r2SCAN+SOC run on BaRhB (101) (space group P4/nmm, #129), 10.8 Å thick film finished: computed band gap = 0.00 eV
HSE06 run on Ge2SbS3 (space group P21/m), sheet, 2 layers finished: computed band gap = 0.00 eV
GAM run on ScNiAl2 (space group Cmcm), (001) surface, 16.6 Å film finished: computed band gap = 0.00 eV
HSE12s run on TiVCrMn (110) (space group P4mm, #99), 10.2 Å thick film finished: computed band gap = 0.00 eV
HSE12s run on Pb3Se2Te (space group C2/m, #12) finished: computed band gap = 0.72 eV
r2SCAN run on AuAg5Zn6 (010) (space group Cmmm, #65), 6.6 Å thick film finished: computed band gap = 0.00 eV
HSE06 run on Ti3Ga (111) (space group Pm-3m, #221), 13.7 Å thick film finished: computed band gap = 0.00 eV
HSE06 run on LaIrAl (010) (space group Pnma, #62), 8.5 Å thick film finished: computed band gap = 0.00 eV
PBEsol run on Nb6Al7 (space group R-3m, #166) finished: computed band gap = 0.00 eV
HSEsol run on BaMn2Ge2 (space group I4/mmm, #139) finished: computed band gap = 0.00 eV
LDA run on CsTl4I5 (001) (space group Immm, #71), 12.5 Å thick film finished: computed band gap = 2.44 eV
PBEsol run on Sr2CaGa2Ge2 (space group Immm, #71) finished: computed band gap = 0.00 eV
r2SCAN run on Ti3N4 (space group Pnma, #62) finished: computed band gap = 0.34 eV; vs experimental value: Ti3N4 (phase not stated): optical gap 0.93 eV
r2SCAN+SOC run on Pd2AsTe (11-20) (space group P-6m2, #187), 6.0 Å thick film finished: computed band gap = 0.00 eV
HSE06 run on ScNi4As2 (001) (space group P42/mnm, #136), 3.7 Å thick film finished: computed band gap = 0.00 eV
WC run on Sr2Ca2MgZn3 (space group Fmmm, #69) finished: computed band gap = 0.00 eV
r2SCAN run on Ca4CuSe5 (space group Immm, #71) finished: computed band gap = 0.00 eV
PBEsol run on LaIrGe (11-20) (space group P63/mmc, #194), 6.4 Å thick film finished: computed band gap = 0.00 eV; vs experimental value: bulk LaIrGe (tI12 (LaPtSi), I41md): band gap 0 eV (a metal, no gap)
PBEsol+D3(BJ) run on CaHgSn, (10-10) film, film thickness ~8 Å finished: computed band gap = 0.00 eV
HSE06+D3(BJ) run on Hf3ZrSeTe7 (space group Cm, #8) finished: computed band gap = 0.00 eV
HSE06 run on MgHgS2 (100) (space group Pna21, #33), 7.1 Å thick film finished: computed band gap = 2.83 eV
r2SCAN run on BaZn2 (110) (space group Imma, #74), 6.3 Å thick film finished: computed band gap = 0.00 eV
HSE06 run on NbPdSi (space group Pnma), (010) surface, 9.4 Å film finished: computed band gap = 0.00 eV
HSE06 run on LaGa3Al (space group I4mm), (100) surface, 11.2 Å film finished: computed band gap = 0.00 eV